Simulation summary

compound & space group & method & remark & formation energy from the elements [eV atom⁻¹] \\
\hline
cubic Cu1 Ni1 Ta1 Zn1 & F-43m & HSE06 hybrid DFT & doubtful: it includes the strain energy of another functional's geometry & -0.1 \\